Calculated properties

1. Cl diffusion along the (11-22)[1-100] symmetric tilt grain boundary in hcp Ru: RPBE (remark: the same calculation in r2SCAN missed its lab check) activation energy including any defect formation (along [1-100]) 3.47 eV, activation energy including any defect formation (along [11-2-3]) 2.82 eV, activation energy in the easiest direction minus the bulk's -1.00 eV, activation energy in the easiest direction minus the bulk's, plus the segregation energy -1.82 eV
2. Zr diffusion in bulk Cu: DFT (r2SCAN) (remark: this method missed its lab check) activation energy including any defect formation 1.56 eV
3. chlorine diffusion along the Σ5 (210)[001] symmetric tilt grain boundary in fcc rhodium: DFT (r2SCAN) (remark: this method missed its lab check) activation energy including any defect formation (along [001]) 0.96 eV, activation energy including any defect formation (along [1-20]) 1.70 eV, activation energy in the easiest direction minus the bulk's -1.77 eV, activation energy in the easiest direction minus the bulk's, plus the segregation energy -3.32 eV
4. Ga diffusion along the coincidence interface of Rh(111) with Ti-terminated TiN(111), matched at 16:13 surface cells, rotated by 13.9°, TiN strained by -0.4% and -0.4%: DFT (r2SCAN) (remark: this method missed its lab check; an idealized interface; metastable, as the host can rebuild around the defect) activation energy including any defect formation (along [-101]) 3.07 eV, activation energy including any defect formation (along [1-21]) 3.07 eV, activation energy in the easiest direction minus the bulk's -0.29 eV, activation energy in the easiest direction minus the bulk's, plus the segregation energy -0.37 eV
5. boron diffusion along the Σ=13 (431)[-111] symmetric tilt boundary of body-centred cubic Mo: DFT-PBEsol (remark: the same calculation in r2SCAN missed its lab check) activation energy including any defect formation (along [-111]) 0.85 eV, activation energy including any defect formation (along [2-57]) 2.61 eV, activation energy in the easiest direction minus the bulk's -0.39 eV, activation energy in the easiest direction minus the bulk's, plus the segregation energy -2.98 eV
6. silicon diffusion along the Σ5 (310)[001] symmetric tilt grain boundary in fcc aluminum: DFT (r2SCAN) (remark: this method missed its lab check) activation energy including any defect formation (along [001]) 0.60 eV, activation energy including any defect formation (along [1-30]) 1.03 eV, activation energy in the easiest direction minus the bulk's -0.75 eV, activation energy in the easiest direction minus the bulk's, plus the segregation energy -1.03 eV
7. B diffusion along the Σ5 (001) twist grain boundary in bcc W: DFT (r2SCAN) (remark: this method missed its lab check) activation energy including any defect formation (along [310]) 2.27 eV, activation energy including any defect formation (along [-130]) 2.27 eV, activation energy in the easiest direction minus the bulk's 0.57 eV, activation energy in the easiest direction minus the bulk's, plus the segregation energy -3.94 eV
8. chlorine diffusion in the Ir lattice: r²SCAN+rVV10 (remark: the same calculation in r2SCAN missed its lab check) activation energy including any defect formation 3.30 eV